When ordered PSe<sub>1.5</sub>S<sub>0.5</sub> (Cm, No. 8) is calculated with rVV10, the calculated E<sub>g</sub> is 0.51 eV. We ran HSE on Co<sub>2</sub>RuSi<sub>4</sub>W<sub>2</sub> (P3m1, No. 156) and found that its calculated E<sub>g</sub> is 0.55 eV. We ran optB88-vdW on Pd<sub>3</sub>S<sub>8</sub>Sb<sub>2</sub> (P-3m1, No. 164) and found that its calculated E<sub>g</sub> is 0.85 eV. We ran r²SCAN on Br<sub>4</sub>Si (I-43m, No. 217) (at 1 GPa) and found that its calculated E<sub>g</sub> is 4.39 eV. When Fe<sub>2</sub>GeSbZr<sub>2</sub> (I-42d, No. 122) (AFM, alternating (001) planes) is calculated with GGA-PBEsol, the calculated E<sub>g</sub> is 0.00 eV. When SrCa2TeN4 (Pmn21) is calculated with mBJ, the calculated E<sub>g</sub> is 3.53 eV. When ordered Mg<sub>0.2</sub>Hg<sub>0.8</sub>Se<sub>0.2</sub>Te<sub>0.8</sub> (Imm2, No. 44) is calculated with HISS+SOC, the calculated E<sub>g</sub> is 0.51 eV. We ran r²SCAN on HfZr4C4N (I4/mmm) and found that its calculated E<sub>g</sub> is 0.00 eV.